| formula | space group | method | bulk elastic modulus [GPa] |
|---|---|---|---|
| AuPO4 | I-4, tetragonal | PBEsol | 60 |
| Ag4SrPbO4 | C2, monoclinic | r2SCAN | 43 |
| Ba2SrSc4O9 | R-3m, rhombohedral | PBEsol | 130 |
| Ti2Ge3C5 | R3m, rhombohedral | PET-OMAD-S (machine-learned potential) | 169 |
| BaPdO3 | P6322, hexagonal | SG4 | 90 |
| Rb2ZrI6 | Fm-3m, cubic | PBEsol | 12 |
| Sr2CaGaN3 | P4/mmm | SevenNet-l3i5 (machine-learned potential) | 61 |
| Hf2Sn | I4/mmm, tetragonal | r2SCAN | 121 |
| HfTiSe2Te2 | P3m1 | rVV10 | 32 |
| SrOs2O6 | P-31m | LDA | 109 |
| Li2TiF6 | P-31m, trigonal | PBEsol | 64 |
| Mo2VN3 | Amm2 | PBEsol | 371 |
| ScInTe2 | R-3m, rhombohedral | PBEsol | 38 |
| Ta8SiGe3 | P422, tetragonal | HSE06 | 223 |
| Mg2Cd2Zn2Se5S | C2, monoclinic | PBEsol | 56 |
| NbW3 | Immm | PBEsol | 288 |
| RbNa2SbO4 | I-42m, tetragonal | MACE-MPA-0+D3(BJ) (machine-learned potential) | 44 |
| Sc2InGa3N6 | P-3m1, trigonal | PET-OMAD-S+D3(BJ) (machine-learned potential) | 216 |
| Ca2VO3 | Immm, orthorhombic | HISS | 139 |
| HfPt6Si4 | P-6m2, hexagonal | PBEsol | 218 |
| YVCu2Te4 | P2/m, monoclinic | PET-OMat-S (machine-learned potential) | 44 |
| CdZn3S3Te | P3m1 | PET-MAD-S 1.6 (machine-learned potential) | 61 |
| Al4NPAs2 | I-4, tetragonal | PBEsol | 97 |
| Ag5Zn | Pmmm, orthorhombic | MACE-MPA-0 (machine-learned potential) | 80 |